DFT results

Crystal; Symmetry; Case; Functional; Computed band gap [eV]; measured
Nb2CS2; R-3m; +1.6% uniaxial strain along [11-20], other dimensions held; mBEEF; 0.0; unstrained Nb2CS2 (MXene): band gap = 0 eV (a metal, no gap)